Calculated properties

HSE06 gives the (010) facet of Al$_3$GaIn$_2$P$_3$As$_3$ in Cm (d$_{slab}$ = 12.1 Å) an EA of 3.81 eV.
PBE gives B$_2$S$_2$Te in I4$_1$md a lattice parameter along the a axis of 6.252 Å and a c of 8.734 Å.
PBEsol gives the (111) facet of Ir-Sn compound IrSn$_2$ in Fm$\bar{3}$m (d$_{slab}$ = 14.7 Å) a DOS within ~0.2 eV of E$_F$ of 0.585 states/eV per atom.
PBE predicts that ordered Hf$_{0.75}$Zr$_{0.25}$AlN$_2$ in P$\bar{3}$m1 has a D$_{calc}$ of 8.404 g/cm³, an average distance from each atom to its closest neighbor of 2.136 Å, a lattice parameter along the a axis of 6.004 Å, a c of 5.360 Å, an average distance from Zr to its 6 nearest neighbors of 2.318 Å and an average distance from Hf to its 6 nearest neighbors of 2.287 Å.
PBEsol gives a neutral native Cd interstitial in barium cadmium antimonide BaCd$_2$Sb$_2$ in P$\bar{3}$m1 (30 atoms/cell) a DOS within ~0.4 eV of E$_F$ of 0.125 states/eV per atom.
PBEsol gives PtSeS in P2$_1$/c a D$_{calc}$ of 7.857 g/cm³, an average distance from each atom to its closest neighbor of 2.291 Å, a lattice parameter along the a axis of 5.640 Å, a lattice parameter b of 8.295 Å, a c of 5.533 Å and a cell angle beta (conventional cell) of 90.87 °.
PBE gives a neutral Ta-site vacancy (site 1 of 2) in hafnium tantalum carbide Hf$_2$Ta$_3$C$_5$ in C2/m (relative to the pure elements, supercell of 30 atoms) (remark: doubtful: it includes the strain energy of another functional's geometry) an E$_{form}$ of 6.90 eV.
WC gives the (11$\bar{2}$0) facet of chromium platinum telluride CrPtTe$_2$ in P$\bar{3}$m1 (d$_{slab}$ = 8.3 Å) a work function Φ of 4.59 eV.
PBEsol predicts that the (100) facet of SnSi$_2$CGe$_2$ in Imm2 (d$_{slab}$ = 5.8 Å) (remark: doubtful: it includes the strain energy of another functional's geometry) has an E$_{surf}$ of 1.15 J m⁻².
PBE predicts that a Pt dopant on an Ag site (site 2 of 4) in silver aluminum telluride AgAlTe$_2$ in Pm (1/8 substitution) (remark: doubtful: it includes the strain energy of another functional's geometry) has a substitution energy of -1.12 eV.
PBEsol gives ordered CaHf$_{0.75}$Zr$_{0.25}$Te$_3$ in P$\bar{1}$ a D$_{calc}$ of 6.484 g/cm³, an average distance from each atom to its closest neighbor of 2.904 Å, a lattice parameter along the a axis of 7.159 Å, a lattice parameter b of 7.800 Å, a c of 10.63 Å and an average distance from Hf to its 6 nearest neighbors of 2.857 Å.
r2SCAN predicts that the manganese cobalt boride MnCoB$_2$ in Pmc2$_1$ has a DOS within ~0.4 eV of E$_F$ of 0.446 states/eV per atom, a degree of spin polarisation around E$_F$ of -45.12 % and a maximum site-projected spin moment of 2.026 μB.